First-principles data

crystal & case & method & average QTAIM atomic charge of Ce [e] & average QTAIM atomic charge of Zr [e] & average QTAIM atomic charge of O [e] \\
\hline
P21/c monoclinic phase of ZrO$_2$ with Ce dopants occupying 6.25% of cation sites & coherent with the (001) plane of the polar phase at +2% biaxial strain, in its own most stable orientation, one SQS supercell (Zr$_{30}$Ce$_2$O$_{64}$) & r2SCAN+rVV10 & 2.41 & 2.68 & -1.33 \\